* NH2NH adsorbed on Ru(0001) precovered with 1.9 chd per nm², 1.59 nm² cell, chd: 1,3-cyclohexadiene: rev-vdW-DF2 (remark: this method missed its lab check on clean surfaces; the clean surface's cell may differ in width) change in adsorption energy from the clean surface (positive if weaker) 0.34 eV